{"compound": "hexagonal lithium barium silver phosphide (LiBa2AgP2)", "space_group": "No. 187", "system": "Li-site Cd, 1 out of 4", "method": "SOGGA", "substitution energy [eV]": 0.88}
{"compound": "tetragonal intermetallic Ta3Mo2", "space_group": "No. 139", "system": "Mo-site Pb, 1 out of 10", "method": "OFR2", "remark": "doubtful: it includes the strain energy of another functional's geometry", "substitution energy [eV]": 1.67}
{"compound": "platinum ditelluride (PtTe2)", "system": "Pt-site Ti in a sheet, 1 out of 12", "method": "hybrid DFT (HSE06)", "substitution energy [eV]": -0.48}
{"compound": "orthorhombic intermetallic ZrAuGa", "space_group": "No. 62", "system": "Ga-site Pb, 1 out of 8", "method": "MACE-MPA-0+D3(BJ) (machine-learned potential)", "substitution energy [eV]": 1.51}
{"compound": "Rb2Ag2GeS4", "space_group": "C2/c", "system": "Cd substituting for Ag (site 1 of 2), 1 in 8", "method": "DFT (PBEsol)", "substitution energy [eV]": 0.51}
{"compound": "WMoRu5Co", "space_group": "Amm2", "system": "Pd substituting for Co, 1 in 4", "method": "hybrid DFT (HSE06)", "substitution energy [eV]": -0.99}
{"compound": "cubic cadmium(II) sulfide", "space_group": "No. 216", "system": "Cd-site Sc, 1 out of 16", "method": "DFT (PBEsol)", "remark": "doubtful", "substitution energy [eV]": -1.68}
{"compound": "reidite (zirconium orthosilicate)", "system": "O-site H, 1 out of 16", "method": "r2SCAN+rVV10", "substitution energy [eV]": 6.34}